formula & symmetry & case & functional & remark & result \\
\hline
hafnium carbide & Fm-3m & Ca diffusing by the vacancy mechanism, substitutional on the Hf site, paired with V_Hf & optB86b-vdW on r2SCAN geometries & the same calculation in r2SCAN missed its lab check; an upper bound; a lower path may be missing & activation energy of diffusion at a fixed vacancy concentration 3.53 eV \\
Hf-O cleavage by aqueous HO2⁻ (O-O bond preserved) in a Hf(OH)3-OHf(OH)3 cluster representing HfO2 & - & explicit solvation by 3 further H2O, 1 mol dm⁻³ etchant, mechanism in which the metal first coordinates the new ligand & LC-ωPBE-D3(BJ)/SMD//B3LYP-D4 & this method missed its lab check; includes the metal's uptake of water; the metal may hold too few waters; forms with a further bridge, which can be much lower, were left out & free energy of intermediate 3 with respect to the isolated reactants at 25 °C (bond not yet cleaved, metal bearing a new group other than water) -148.8 kJ/mol; Gibbs free energy of the fourth transition state (Hf-O bond cleavage) relative to the separated reactants at 25 °C -104.1 kJ/mol; ΔG_PC relative to isolated reactants (T = 25 °C) -120.1 kJ/mol \\
AlN, layered hexagonal, buckling suppressed by constraint, cation-site dopants Mg (16.7%) and Sn (16.7%) & - & zero pressure, one Al32Mg8Sn8N48 SQS & LDA & not checked against measurements & energy difference from the wurtzite phase, E − E_wurtzite 193.0 meV per formula unit \\
nickel monosilicide & Pnma & suspended (100)-oriented film, 1.28 nm in thickness,, 20 atomic planes, both sides ending in Si 0.87 Å above the adjacent Ni plane as cut, ordered O overlayer adsorbed on the upper side at 5.4 atoms nm⁻², current in the [010] direction at 300 K & RPBE on rescaled r2SCAN geometries & not checked against measurements & ballistic-limit G/W 7.96 G₀/nm; conductance per unit cross-section in the ballistic limit 0.475 ×10¹⁵ S/m²; conductance per unit cross section relative to bulk in the ballistic limit 0.843; conductivity relative to bulk at the same constant relaxation time 0.567; ballistic conductance ratio G/G_clean (same crystallographic direction) 0.919 \\